First-principles data

According to GGA-PBEsol, Au3RbSe2 in P-3m1 (+3.6% biaxial strain in (0001), no Poisson relaxation) has a hole effective mass mh* harmonically averaged over directions of 0.469 m₀, a strain energy of 8.024 meV per atom and a ⟨σ∥⟩ (tension positive) of 1.139 GPa.